Calculated properties

With r²SCAN, we obtain for AgCuIn2S4 in I-4, no. 82 a field gradient Vzz (Ag) of -0.33 ×10²¹ V/m², a field gradient's asymmetry (Ag) of 0.00, a field gradient Vzz (Cu) of 1.11 ×10²¹ V/m², a field gradient's asymmetry (Cu) of 0.00, a quadrupole coupling size (Cu) of 5.91 MHz and a highest NQR line (Cu) of 2.95 MHz.

With r²SCAN, we obtain for Zr6GaC4 in Cmcm, no. 63 a volume of 15.2 Å³ per atom.

Calculations on HfNi2B2 in I4/mmm, no. 139 with r²SCAN yield a formation energy of -0.68 eV per atom.

With r²SCAN, we obtain for CoRu4Ir4 in I4/mmm, no. 139 a mean Bader basin volume (Co) of 10.0 Å³, a mean Bader basin volume (Ru) of 12.8 Å³ and a mean Bader basin volume (Ir) of 15.2 Å³.

Calculations on CaMnOSe in Pca2_1, no. 29 with r2SCAN shifted to the HSE06 gap yield an onset of direct absorption at 1 per μm of 3.37 eV, a theoretical onset above band gap of 0.15 eV, an onset of direct absorption at 10 per μm of 4.04 eV, a direct absorption at 589 nm of 0.00 per μm and an efficiency of an ideal solar cell 0.5 μm thick by direct absorption of 1.8 %.

Calculations on NiRuP6 in C2/m, no. 12 with r²SCAN yield a reflectance (450 nm) of 48 %, a reflectance (550 nm) of 46 %, a reflectance (633 nm) of 46 % and a reflectance (650 nm) of 46 %.

Calculations on Fe2Rh4Ir3 in C2/m, no. 12 with r²SCAN yield a bulk modulus of 277 GPa.

Calculations on D024 ThPd3 with r²SCAN yield an absorption of a small sphere in water (400 to 700 nm) of 7.8 μm²/μm³ and an absorption of a small sphere in water (700 to 1350 nm) of 3.5 μm²/μm³.

Calculations on LiMg2Pt5 in I4/mmm, no. 139 with r²SCAN yield a unscreened plasma energy of free electrons of 5.91 eV, a least unscreened plasma energy over polarisations of 5.22 eV, a lowest plasmon of 19.24 eV, a plasmonic quality −ε1/ε2 at 633 nm of 0.27, a sunlight absorbed by an opaque piece of 34 % and a daylight through a 10 nm film of 24 %.

Calculations on TaNb3(PO4)6 in R3, no. 146 with r²SCAN yield a density of 3.49 g/cm³.

With r²SCAN, we obtain for ordered In0.1875Ga0.75Al0.0625 in P4/mmm, no. 123 a plasma frequency of 8.08 eV, a rms Fermi velocity of 11.4 ×10⁵ m/s, a resistivity times mean free path of 9.16 ×10⁻¹⁶ Ω m², a lowest plasma frequency of 5.64 eV, a highest plasma frequency of 9.05 eV and a resistivity times mean free path along best axis of 7.44 ×10⁻¹⁶ Ω m².

Calculations on Ta2RuB2 in P4/mbm, no. 127 with r²SCAN yield an electrons per atom (filled shells, Ta 5d) of 3.8, a band centre from the Fermi level (filled shells, Ta 5d) of -3.83 eV, an electrons per atom (filled shells, Ru 4d) of 7.1, a band centre from the Fermi level (filled shells, Ru 4d) of -3.59 eV, an electrons per atom (filled shells, B 2p) of 2.6 and a band centre from the Fermi level (filled shells, B 2p) of -4.51 eV.

With r²SCAN, we obtain for NaTlZrF6 in P-31c a hole mass (in the ab plane) of 2.5 m_e and a hole mass (along c) of 1.2 m_e.

With r²SCAN, we obtain for La3PtIn in P21/m a resistivity times mean free path along worst axis of 30.9 ×10⁻¹⁶ Ω m² and a spin polarisation of current of 8 %.

With r²SCAN, we obtain for Rh5Pt3 in P4/mmm, no. 123 a resistivity times mean free path along worst axis of 5.81 ×10⁻¹⁶ Ω m² and a spin polarisation of current of -9 %.

Calculations on Rb3SmEr2S6 in C2/m, no. 12 with r2SCAN+rVV10 yield a distance to the next valence band of 0.00 eV.

Calculations on C2H2Cl2Cu2N3 in Pnna, no. 52 with r2SCAN+rVV10 shifted to the HSE06 gap yield a refractive index at long wavelengths of 2.23, an electronic permittivity of 4.95, a refractive index at 589 nm of 1.65, a birefringence at long wavelengths of 0.368, a birefringence at 589 nm of 0.611 and an onset of direct absorption at 1 per μm of 1.71 eV.

Calculations on Y2Ni4GeAs3 in P-4m2 with r²SCAN yield a permittivity at 633 nm (ε1) of 2.3 and a permittivity at 633 nm (ε2) of 16.

With r2SCAN+rVV10, we obtain for SrRhBi in P2_1/m, no. 11 an absorption of a small sphere in water (400 to 700 nm) of 19 μm²/μm³ and an absorption of a small sphere in water (700 to 1350 nm) of 4.2 μm²/μm³.

Calculations on Sr2ReO3N in Cmcm with HSE yield a sizes of the largest moments within atomic spheres (Re) of 0.25 μB.

With r²SCAN, we obtain for Zr3V2Ge3 in P6_3/mcm, no. 193 (remark: metallic, and in good metals electrons carry most of the heat) a bulk over shear modulus of 1.59, a longitudinal sound speed of 5.83 km/s, a transverse sound speed of 3.41 km/s, a mean sound speed of 3.78 km/s, a Debye temperature of 434 K and a minimum lattice thermal conductivity of 1.0 W/(m K).

With r²SCAN, we obtain for Sr2ZnO3 in Immm, no. 71 a mean Bader charge (Sr) of 1.56 e, a mean Bader charge (Zn) of 1.13 e and a mean Bader charge (O) of -1.42 e.

With r2SCAN+U shifted to the HSE06 gap, we obtain for Cs2TaW3O12 in C2 a refractive index at 589 nm (along b) of 2.23, a refractive index at 589 nm (at 15° from a) of 2.35 and a refractive index at 589 nm (at 50° from c) of 2.79.

Calculations on La2ZnSnBi3 in P-4m2, no. 115 with r2SCAN+rVV10 yield a permittivity at 633 nm (ε1) of 7.9 and a permittivity at 633 nm (ε2) of 13.

Calculations on BaP5 in P2_1/m, no. 11 with r2SCAN+rVV10 yield an absorption of a small sphere in water (400 to 700 nm) of 7.2 μm²/μm³ and an absorption of a small sphere in water (700 to 1350 nm) of 3.3 μm²/μm³.

With r²SCAN, we obtain for LaRh4Ge6 in I-42m, no. 121 an interband ε2 (0.5 eV) of 32, an interband ε2 (0.75 eV) of 16, an interband ε2 (1 eV) of 14, an interband ε2 (1.25 eV) of 14, an interband ε2 (1.5 eV) of 12 and an interband ε2 (2 eV) of 21.

Calculations on Ni4ZnGa3 in P4/mmm, no. 123 with r²SCAN yield a formation energy of -0.35 eV per atom.

With HSE, we obtain for Cu2CoF6 in C2/m, no. 12 a theoretical least direct gap of 4.22 eV.

With r²SCAN, we obtain for Engel's salt (KMgH9C2O10) a mean Bader basin volume (K) of 19.6 Å³, a mean Bader basin volume (Mg) of 4.6 Å³, a mean Bader basin volume (H) of 1.6 Å³, a mean Bader basin volume (C) of 3.4 Å³ and a mean Bader basin volume (O) of 16.3 Å³.

Calculations on Ti4MnRu3 in P4/mmm, no. 123 with r²SCAN yield a states at the Fermi level of 0.33 per eV per atom.

Calculations on Ba6Sb3O in Cmc2_1, no. 36 with r2SCAN+rVV10 (remark: metallic, and in good metals electrons carry most of the heat) yield a bulk over shear modulus of 3.21, a longitudinal sound speed of 2.77 km/s, a transverse sound speed of 1.30 km/s, a mean sound speed of 1.46 km/s, a Debye temperature of 123 K and a minimum lattice thermal conductivity of 0.24 W/(m K).

With r²SCAN, we obtain for InVO4 in C2/m a formation energy of -2.17 eV per atom.